First-principles data

compound & case & theory & remark & result \\
\hline
one Ti atom on suspended single-layer 1H-WS2 with two vertically aligned S vacancies, one per face & activated state for permeation through the membrane & r²SCAN+rVV10 & - & atom-to-midplane distance of the sheet 0.00 Å; QB(Ti) 1.14 e; local magnetic moment on the Ti atom from Hirshfeld partitioning 0.00 μB; total spin moment M_tot 0 μB; minimum Ti–W separation 2.33 Å; minimum Ti–S separation 2.62 Å \\
gaseous ZrCl4(PH3) & name: tetrachloro(phosphine)zirconium & r²SCAN-D4//ωB97X-D3(BJ) & not checked against measurements & ionization energy without geometry relaxation 9.92 eV; adiabatic ionization potential 9.40 eV; VEA 0.93 eV; adiabatic electron affinity (EA_a) 1.44 eV; E(neutral) − E(anion) at the anion's equilibrium geometry 1.80 eV \\
a-Ga-Zn-O (cation ratio Ga:Zn = 1:5) & O atom (bonded to 2 Ga and 1 Zn at 1.83 to 1.97 Å), quenched, defect-free, sample ID 2 & r²SCAN with semicore states & such values missed their lab check; a learned potential made the glass & oxygen-17 quadrupolar coupling C_Q 5.32 MHz \\
the reaction Ta(CH3O)* + H* → Ta* + CH3OH* on N-terminated ε-TaN(10-11) & - & harmonic transition-state theory on r²SCAN+rVV10//rev-vdW-DF2 & the same calculation in rev-vdW-DF2 missed its lab check on barriers; only an estimate, as no saddle converged & base-10 logarithm of the per-site forward rate constant in s⁻¹ at 200 °C and unit coverages -23.9; base-10 logarithm of the per-site forward rate constant in s⁻¹ at 300 °C and unit coverages -17.6; base-10 logarithm of the per-site forward rate constant in s⁻¹ at 400 °C and unit coverages -13.2; log10 of the reverse rate coefficient in s⁻¹ per surface site at 300 °C, for unit coverages of the reacting species 4.9 \\